Computed values

BLYP predicts that TiCoPtAl [No. 216] has a formation energy of -0.78 eV per atom.
DFT (r2SCAN) gives Pb₄MgS₃Se₂ [No. 107] a formation energy of -0.80 eV per atom.